Simulation summary

Cs2KOI (P4/mmm) / DFT-r2SCAN / theoretical band gap 0.80 eV
Ba2Zn3 (Immm, #71), same cell size and shape as Ca2Zn3 / mBEEF / theoretical band gap 0.00 eV
PdIn (R-3m, #166) / DFT-HSE06 / theoretical band gap 0.00 eV; vs experiment: PdIn (B2, Pm-3m): band gap = 0 eV (a metal, no gap)
ReRh2 (Cmcm, #63), (010) biaxial strain, ε = +1% / DFT-r2SCAN / theoretical band gap 0.00 eV
MnSnBr6 (R-3, #148) / HISS / theoretical band gap 2.87 eV
Al6PAs5 (C222), -0.75% biaxial strain in the (001) plane / DFT-HSE06 / theoretical band gap 1.99 eV
beta-MoO3 (P21/c) / DFT-PBEsol / theoretical band gap 1.65 eV; vs experiment: MoO3 (Pnma): optical gap = 3.05 eV (approximate)
Ag3TeSe3Br (R3m) / SCAN / theoretical band gap 0.96 eV
Ba3In4O9 (R3) / DFT-HSE06 / theoretical band gap 3.12 eV
Cu3In4 (Cmmm, #65) / DFT-HSE06 / theoretical band gap 0.00 eV
Y2InS (R-3m, #166), same cell size and shape as Sc2InS / optB88-vdW / theoretical band gap 0.00 eV
H2InI2Br3 (P1, #1) / evGW0@r2SCAN / theoretical band gap 5.09 eV